Calculated properties

Formula & Symmetry & System & Method & Remark & Calculated widest band gap in the vicinity of the Fermi level [eV] & Calculated electronic gap between occupied and empty levels [eV] \\
\hline
CsLiSeO4 & F-43m & neutral selenium vacancy (V_{Se}), 56 atoms/cell & r²SCAN & doubtful: the cell's symmetry or starting geometry may have kept it from a lower structure & 2.475 & 2.475 \\
GaAl5Sb6 & Pmm2 & Zn substituting for Al (site 2 of 3), 1 in 10 & TASK & - & 1.590 & 0.000 \\
cadmium zinc selenide (Cd5ZnSe6) & P3m1 & neutral selenium vacancy (V_{Se}) (site 6 of 6), 36 atoms/cell & DSH & - & 1.551 & 1.551 \\
cesium rhodium selenide (CsRhSe2) & R3m & neutral selenium vacancy (V_{Se}) (site 1 of 2), 28 atoms/cell & DD-r2SCANH & - & 0.906 & 0.906 \\